Computed values

[DFT (r2SCAN)] Zn2SiO4 (space group Pbca): E above hull = 45 meV/atom, cohesive energy (E_coh) = 4.93 eV per atom, theoretical density = 4.59 g/cc; vs observed: Zn2SiO4 (willemite, R-3): density 3.9 g/cm³
[DFT (r2SCAN)] Tl2CrO4 (space group C2/m): E above hull = 0.0 meV/atom, cohesive energy (E_coh) = 4.26 eV per atom, theoretical density = 6.99 g/cc, spin-orbit-corrected formation energy per atom = -1.490 eV per atom; vs observed: Tl2CrO4 (Pnma): density 6.94 g/cm³, formation enthalpy -225.8 kcal/mol (298 K)
[DFT (r2SCAN)] NaHF₂ (space group R3̄m): E above hull = 0.0 meV/atom, cohesive energy (E_coh) = 3.68 eV per atom, theoretical density = 2.21 g/cc; vs observed: density 2.14 g/cm³
[DFT (r2SCAN)] Ac2O3 (space group P-3m1): E above hull = 0.0 meV/atom, cohesive energy (E_coh) = 6.71 eV per atom, theoretical density = 9.09 g/cc, spin-orbit-corrected formation energy per atom = -3.596 eV per atom; vs observed: density 9.19 g/cm³ (hexagonal La2O3 type, X-ray diffraction)